Computed values

GGA-PBEsol run on Re at the Σ5 (210)/[001] symmetric tilt GB in body-centred cubic Mo, 1 solute atom per 0.89 nm² (remark: the same calculation in r2SCAN missed its lab check) finished: ΔE_seg for the most stable segregation site, bulk Mo substitutional reference (negative = attractive) = -0.30 eV